{"formula": "2H-Si0.5Ge0.5", "case": "+1.2% uniaxial strain along [11-20]", "xc": "DFT-PBEsol", "lowest optical phonon at the zone centre (negative if imaginary) [cm⁻¹]": 64.67}
{"formula": "ordered AlAs0.5Sb0.5", "sg": "R3m", "case": "+1.5% biaxial strain in the (0001) plane", "xc": "PBE+D3(BJ)", "lowest optical phonon at the zone centre (negative if imaginary) [cm⁻¹]": 59.44}
{"formula": "O6RuSr2Ti", "sg": "I4/m", "xc": "MACE-MPA-0 (machine-learned potential)", "lowest optical phonon at the zone centre (negative if imaginary) [cm⁻¹]": 10.63}
{"formula": "BiSbSeTe2", "sg": "Cm", "xc": "PET-OMat-S+D3(BJ) (machine-learned potential)", "lowest optical phonon at the zone centre (negative if imaginary) [cm⁻¹]": 38.51}
{"formula": "wurtzite cadmium oxide", "case": "+1% biaxial strain in the (11-20) plane", "xc": "DFT-PBEsol", "lowest optical phonon at the zone centre (negative if imaginary) [cm⁻¹]": 52.99}
{"formula": "TaSi", "sg": "Cmmm", "xc": "MACE-MPA-0 (machine-learned potential)", "lowest optical phonon at the zone centre (negative if imaginary) [cm⁻¹]": -81.86}
{"formula": "IrLaSi3", "sg": "I4mm", "case": "-2.25% biaxial strain in the (110) plane", "xc": "MACE-MPA-0 (machine-learned potential)", "lowest optical phonon at the zone centre (negative if imaginary) [cm⁻¹]": 100.6}
{"formula": "AlCdInO4", "sg": "R3m", "case": "at 7.5 GPa", "xc": "DFT-r2SCAN", "lowest optical phonon at the zone centre (negative if imaginary) [cm⁻¹]": 66.52}
{"formula": "CoFe2Ni", "sg": "P4/mmm", "xc": "MACE-MPA-0 (machine-learned potential)", "lowest optical phonon at the zone centre (negative if imaginary) [cm⁻¹]": 137.2}
{"formula": "Cd2MgMoO6", "sg": "I4/m", "case": "on the lattice of Sr2MgMoO6", "xc": "DFT-PBE", "lowest optical phonon at the zone centre (negative if imaginary) [cm⁻¹]": -172.1, "mean electronic relative permittivity": 7.123, "long-wavelength refractive index (mean over directions)": 2.669}
{"formula": "fluorite HfH2", "sg": "Fm-3m", "xc": "DFT-PBE", "remark": "doubtful", "lowest optical phonon at the zone centre (negative if imaginary) [cm⁻¹]": 1050}
{"formula": "Ir3RhAl4", "sg": "Im-3m", "xc": "DFT-PBE", "lowest optical phonon at the zone centre (negative if imaginary) [cm⁻¹]": 120.3}
{"formula": "CdFeO4Sr2", "sg": "I4/mmm", "xc": "DFT-PBEsol", "lowest optical phonon at the zone centre (negative if imaginary) [cm⁻¹]": -32.69}
{"formula": "ordered Sn0.25Ge0.75", "sg": "P-3m1", "xc": "GFN1-xTB (tight binding)", "lowest optical phonon at the zone centre (negative if imaginary) [cm⁻¹]": 29.30}
{"formula": "In2Al2PSb3", "sg": "Pmm2", "xc": "SevenNet-l3i5 (machine-learned potential)", "lowest optical phonon at the zone centre (negative if imaginary) [cm⁻¹]": 42.63}
{"formula": "Ge7C", "sg": "P3m1", "xc": "GFN1-xTB (tight binding)", "lowest optical phonon at the zone centre (negative if imaginary) [cm⁻¹]": 35.44}